Calculated properties

Task: estimate the r2SCAN meta-GGA result for CuLuMgP$_2$ (P3m1).
Answer: density ρ 5.883 g/cm3, ⟨d$_{NN}$⟩ 2.497 Å, cell length a 3.969 Å, length of lattice vector c 6.719 Å and mean distance between the lutetium site and the 12 closest atoms 3.055 Å